AgInS2 (Pna21), (110) surface, 10.6 Å film | LDA | E_vac − E_CBM: 5.30 eV
LaYRh6B2 (lanthanum yttrium rhodium boride) (P4/mmm, #123) | LDA (VWN) (remark: doubtful) | DOS within ~0.4 eV of EF: 0.566 states/eV per atom
zinc-blende BeS | TPSS | theoretical band-gap energy: 3.28 eV; vs measured: band gap 5.5 eV
wurtzite AlN, point defect O_N, 1 in 24 | LDA (remark: doubtful) | total spin magnetic moment of the cell: 0.003 Bohr magnetons | max. atomic spin moment ms: 0.000 Bohr magnetons
MoP (P-6m2), (11-20) surface, 6.4 Å film | PBE (remark: doubtful: it includes the strain energy of another functional's geometry) | surface energy per unit area: 2.42 J m⁻²
zircon-type HfSiO4, neutral point defect V_Si, 36-atom cell | PBE | total spin magnetic moment of the cell: 4 Bohr magnetons | max. atomic spin moment ms: 0.760 Bohr magnetons
ordered Ta0.5Nb0.5SeTe (P-6m2, #187) | r2SCAN (remark: doubtful) | DOS within ~0.4 eV of EF: 0.757 states/eV per atom
TaNbN (tantalum niobium nitride) (Cm, #8) | PBE (remark: doubtful: it includes the strain energy of another functional's geometry) | heat of formation: -1.05 eV per atom